Simulation summary

When the La-Pt-Au-Pb compound La4PtAu2Pb [Cm] is calculated with DFT-HSE06 (remark: doubtful: it includes the strain energy of another functional's geometry), the mixing enthalpy with respect to Pmm2 La4Au3Pb and Pmm2 La4Pt3Pb is 2.721 meV/atom.